Calculated properties

1. Y_Se defect in a free-standing 1T-PtSe2 monolayer: r²SCAN+rVV10+SOC (remark: the same atoms are lower as another defect; such values missed their lab check) E(1+/0) - E_VBM 0.13 eV, E_CBM - E(1+/0) 1.26 eV, (+1/0) charge transition level relative to the vacuum level -5.62 eV, E(0/1-) - E_VBM 0.66 eV, E_CBM - E(0/1-) 0.74 eV, (0/-1) charge transition level relative to the vacuum level -5.09 eV
2. wurtzite cadmium selenide, Sb substituting for Se: HSE06 (remark: spin-orbit coupling matters here, and is left out; not checked against measurements) E(3+/0) - E_VBM 0.31 eV, E_CBM - E(3+/0) 1.28 eV, E(0/1-) - E_VBM 0.91 eV, E_CBM - E(0/1-) 0.67 eV
3. 2H-tungsten diselenide, Zn substituting for W: DD-RSH-CAM E(0/1-) - E_VBM 0.34 eV, E_CBM - E(0/1-) 1.17 eV, E(1-/2-) - E_VBM 1.12 eV, E_CBM - E(1-/2-) 0.38 eV
4. m-hafnium dioxide, Ti interstitial, in its lowest form at each charge: DD-r²SCAN (remark: the spin is unsure; not checked against measurements) E(3+/2+) - E_VBM 3.68 eV, dε(+3/+2)/dP, referenced to the VBM -6 meV/GPa, pressure dependence of the (+3/+2) level depth below EC, d(EC − ET)/dP 14 meV/GPa
5. 4H-silicon carbide, O substituting for C next to a missing Si atom, on the hexagonal site of C and the quasi-cubic site of Si, net spin 1 μB at charge -1 and 0 μB at charge -2: HSE06 E(1-/2-) - E_VBM 2.32 eV, E_CBM - E(1-/2-) 0.82 eV
6. polar orthorhombic zirconium oxide, P interstitial: DD-RSH-CAM (remark: a lower state may be missing; the guest may have taken a host atom's site; this method missed its lab check) E(1+/3-) - E_VBM 4.54 eV, E_CBM - E(1+/3-) 1.93 eV
7. ordered Hf0.5Zr0.5O2 (P-1), Au substituting for Hf, an ordered alloy: r²SCAN with HSE06 band edges (remark: spin-orbit coupling matters here, and is left out; less sure for a partly filled d or f shell; the host's gap may be too narrow) E(1+/1-) - E_VBM 1.47 eV, E_CBM - E(1+/1-) 3.91 eV
8. zircon-type hafnium orthosilicate, Ge substituting for Hf, in its lowest form at each charge: HSEsol (remark: not checked against measurements) E(1+/0) - E_VBM 0.46 eV, dε(+1/0)/dP, referenced to the VBM -7 meV/GPa, pressure dependence of the (+1/0) level depth below EC, d(EC − ET)/dP 29 meV/GPa